First-principles data

crystal, symmetry, system, functional, remark, E_f [eV]
Ta13Nb3, Amm2, "neutral Ta vacancy (site 3 of 7), 32-atom cell, Ta-rich", HSE06, doubtful: it includes the strain energy of another functional's geometry, 2.85
NbTa5As3P3, "P3m1, #156", "neutral interstitial O atom, 36-atom cell, from the pure elements", r2SCAN+D3(BJ), -, -2.29
AlIn4AgSe8, "P-42m, #111", "neutral interstitial O atom, 28-atom cell, from the pure elements", PBEsol, -, -1.23
HfCuAl5, P4/mmm, "neutral Cu-on-Hf antisite, 28-atom cell, from the pure elements", PBEsol, -, 1.58